First-principles data

Crystal  Space group  System  Method  Remark  Result
Np2Se5 (001)  P42/nmc  15.5 Å thin film  v2-sregTM  -  work function Φ 4.34 eV
CoCu8 (110)  I4/mmm  10.6 Å thin film  r²SCAN  -  work function Φ 4.60 eV
VBr2 (vanadium dibromide)  P-3m1  neutral Br_i, supercell size: 27 atoms  LDA  not the ground state  theoretical largest energy gap near the Fermi level 0.315 eV; theoretical E_gap (HOMO-LUMO) 0.141 eV
Ba4Cu3AuAs4  Imm2  -  r²SCAN  -  electronic density of states near the Fermi level (within about 0.4 eV) 0.130 states/eV per atom; mixing energy relative to BaCuAs and BaAuAs in the P63/mmc structure 4.746 meV per atom